Calculated properties

Calculations on Heusler Co₂MnGa with the RPA on formation and cohesion (on r²SCAN's orbitals) yield a cohesive energy by the RPA of 3.60 eV per atom.

Calculations on C54 TiSi₂ (space group Fddd) with the RPA on formation and cohesion (on r²SCAN's orbitals) yield a cohesive energy by the RPA of 4.97 eV per atom.